We ran optB88-vdW//rev-vdW-DF2 on Ru(CO)₅* → Ru(CO)₄* + CO* on Ru(0001) with 7.5 CO/nm² preadsorbed (1.59 nm² cell) (remark: the same calculation in rev-vdW-DF2 missed its lab check on clean surfaces' barriers; the saddle has no imaginary mode on a rigid slab) and found that its TS energy vs. gas-phase reactant is -3.04 eV and its ΔΔE_TS (covered − clean, each vs. gas phase) is 1.27 eV.
When chd* → cyclo[CH₂CHCHCHCHCH]* + H* on the (110) facet of Mo precovered with 2.7 CH₂CHCH₂ per square nanometre (1.12 nm² cell, chd: 1,3-cyclohexadiene) is calculated with r2SCAN+rVV10//rev-vdW-DF2 (remark: the same calculation in rev-vdW-DF2 missed its lab check on clean surfaces' barriers; the layer rearranges into a higher form than its reference, and a lower one may exist; any barrier to entering the layer is left out), the TS energy vs. gas-phase reactant is -1.86 eV.
We ran RPBE//rev-vdW-DF2 on the reaction Ir(EtCp)(cod)* → Ir(cod)* + (EtCp)* on Ir(111) precovered with 5.6 CO per nm² (1.61 nm² cell, cod: 1,5-cyclooctadiene) (remark: the barrier may be too high, as the path starts above the reactants' lowest state; any barrier to entering the layer is left out; DFT didn't follow the whole path) and found that its TS energy vs. gas-phase reactant is 2.61 eV.